Cu_2/α-cristobalite SiO2(101), F coverage 4.9 per nm², unreacted with the surface | rev-vdW-DF2 (remark: the same calculation in r2SCAN+rVV10 missed its lab check) | energy of the heaped or upright form less the flat-lying form: -0.06 eV
gaseous AlCl2(OMe), name: dichloro(methoxo)aluminium | r²SCAN-D4//ωB97X-D3(BJ) (remark: not checked against measurements) | IE_v: 10.49 eV | adiabatic ionization potential: 9.96 eV | adiabatic electron affinity (EA_a): 1.05 eV | vertical photodetachment energy of the anion: 2.53 eV
XeF2 adsorbed on bare Ni(111), coverage 1.20 per nm², reacted: split into Xe (unbound) and 2 × F (on Ni), 2 Xe-F bonds opened | vdW-DF2 (remark: the same calculation in r2SCAN+rVV10 missed its lab check) | reactive adsorption energy from the gas (negative if exothermic): -4.74 eV
reaction Si3H8* → SiH3SiHSiH3* + H* on Ru/Si-terminated CsCl-type RuSi(110) precovered with 1.2 dmbd per nm², 1.7 nm² cell, dmbd: 2,3-dimethylbutadiene | rev-vdW-DF2 (remark: not checked against measurements; an adsorbate has partly split; it may split as it lands; a bond is so stretched that an adsorbate may be little more than its pieces; an adsorbed state may be short-lived) | energy of reaction with all species adsorbed separately: 0.56 eV